NaBa2Sr2B3N6 in #69 by hybrid DFT (HSE06) → crystal density 4.276 g/cm^3, average nearest-neighbor distance 1.838 Å, cell length a 7.704 Å, cell parameter along the b axis 10.57 Å, c-axis length 11.24 Å, average nearest-neighbor distance at the 6-coordinate Ba site 2.873 Å
SrVSb2 in #166, on the lattice of SrZrSb2 by PBEsol+DMFT → largest lasting magnetic moment of any d shell in the paramagnetic regime 2.037 μB, largest instantaneous d-electron local moment 2.553 μB
BaZnInGa2 in #44 by DFT (r2SCAN) → ΔHf -0.45 eV/atom
SrZrTeO6 in #149 by TPSS → conduction-band effective mass 0.59 m_e
K4Pt2Te3Se in #8, +0.8% biaxial strain in the (100) plane by MACE-MPA-0 (machine-learned potential) → V/N 32.6 A^3/atom
Ta3W2Mo in #65, -0.5% biaxial strain in the (100) plane by DFT (r2SCAN) → electronic DOS in a window of about ±0.4 eV centered on the Fermi energy 0.742 states/eV per atom, average in-plane stress (σxx + σyy)/2 (tensile > 0) -1.465 GPa
C12H4F4Cl2Se2 in P-1 by GAM (remark: doubtful: it includes the strain energy of another functional's geometry) → ΔHf -0.34 eV/atom
SiGe4C3 in #121, +4.5% biaxial strain in the (100) plane, other dimensions held by PET-MAD-S 1.6 (machine-learned potential) → strain energy per atom 51.15 meV atom⁻¹, average in-plane stress (σxx + σyy)/2 (tensile > 0) 11.87 GPa